- InLaAg2 [Fm-3m, No. 225]: HSE06 density of states within about 0.2 eV of the Fermi energy 0.301 states/eV per atom, Fermi-surface average of vF 7.322 10⁵ m/s
- FeAuBi3 [P21/m]: PBEsol total magnetic moment per atom 0.35 Bohr magnetons per atom
- ordered Ga0.6Al0.4As0.2Sb0.8 [R3m, No. 160]: r²SCAN (remark: without LO-TO splitting) ω_max(Γ) 332 cm-1
- Sn3GeS2Se6 [P3m1], +1.6% biaxial strain in the (0001) plane, other dimensions held: r2SCAN+D3(BJ) lowest q = 0 optical phonon frequency ν_opt (minus sign if imaginary) 14.92 cm-1